Computed values

HfZr3STe7 (space group No. 156), +1.6% biaxial strain in the (0001) plane / r²SCAN / theoretical band gap 0.00 eV
Ba4Zr3S10 (space group I4/mmm) / GW (G₀W₀@HSE06) / theoretical minimum direct band gap 1.840 eV
Ba2Sr4N3H3 (space group No. 12), +1.5% biaxial strain in the (010) plane, other dimensions held / HSE / theoretical band gap 2.61 eV
Mg2HfZrN4 (space group No. 10) / GLLB-SC (remark: doubtful) / average electron effective mass 0.42 m0
Cs2FeH4 (space group No. 139) / SevenNet-0 (machine-learned potential) / mean atomic volume 25.0 Å^3/atom
CO2-III (space group Cmce) / HSE06+D3 / average electron effective mass 0.71 m0
GaInPAs (space group No. 25), at 1 GPa / HSE / mean atomic volume 23.8 Å^3/atom
SeS (space group P1), +3% biaxial strain in the (001) plane / rev-vdW-DF2 (remark: doubtful: it relaxed to a cell whose proportions differ from the given one's by over 8%) / mean atomic volume 25.4 Å^3/atom
ordered Mg0.75Hg0.25S (space group No. 25) / r²SCAN (remark: doubtful) / hole eff. mass (directional harmonic avg.) 0.906 m0
RhCo2Ni8 (space group No. 12), -2.4% biaxial strain in the (010) plane / MS-B86bl / total magnetic moment per atom 0.90 μ_B/atom
AgInGeSe4 (space group No. 82) / GGA-PBEsol / mean atomic volume 25.4 Å^3/atom
KSc2NbO6 (space group No. 12) / r2SCAN50 / theoretical minimum direct band gap 8.388 eV
SrPtAu4 (space group No. 187), on the lattice of SrPtCu4 / GGA-PBEsol / average DOS within approximately ±0.2 eV of the Fermi level 0.183 states/eV per atom
Mn2FePtNi8 (space group No. 8), +1.6% biaxial strain in the (100) plane / BEEF-vdW / average DOS within approximately ±0.4 eV of the Fermi level 0.828 states/eV per atom / spin polarization near EF -20.16 % / maximum site-projected spin moment 3.386 Bohr magnetons
Cs2NiBr5 (space group No. 123) / r²SCAN / mean atomic volume 37.3 Å^3/atom
PbSi4O9 (space group No. 5) / HISS / mean atomic volume 11.0 Å^3/atom
V5Mo (space group No. 164) / MACE-MPA-0 (machine-learned potential) / modulus of rigidity (Hill average) 36.34 GPa / E_Hill 102.8 GPa / elastic constant C11 248.8 GPa / elastic constant C12 172.9 GPa / elastic constant C13 183.1 GPa / elastic constant C33 220.8 GPa
FePt4Zn (space group P4/mmm), -1.5% biaxial strain in the (001) plane / GGA-PBEsol / perpendicular strain ε⊥ along the (001) normal 1.806 %
Zr4Ti2WBi (space group Amm2) / vdW-DF (remark: doubtful: it includes the strain energy of another functional's geometry) / E_f 0.05 eV atom⁻¹
Au2SnSb (space group P4/mmm), +0.8% uniaxial strain along [110] / HSE / average DOS within approximately ±0.2 eV of the Fermi level 0.385 states/eV per atom / avg. Fermi velocity vF 12.61 10⁵ m/s
chalcopyrite CuGaS2, -1% uniaxial strain along [110] / GGA-PBEsol / average electron effective mass 0.12 m0 [experiment: unstrained CuGaS2 (I-42d): electron mass = 0.13 m_e (phase-shift-difference)]
Hg4SSeTe2 (space group Ama2) / r²SCAN / mean atomic volume 31.6 Å^3/atom
MgSn3S4 (space group No. 166) / GGA-PBEsol / elastic constant C33 96.36 GPa / elastic constant C44 46.71 GPa / ν_VRH 0.292 / longitudinal sound speed in the polycrystalline material 4.731 km/s / vt (polycrystal) 2.564 km/s / Debye characteristic temperature from elastic data 302.5 K
Ba3As2Sb (space group P-62m), -3.6% biaxial strain in the (10-10) plane, other dimensions held / HSE (remark: doubtful: two programs disagree under PBEsol) / strain energy 25.15 meV atom⁻¹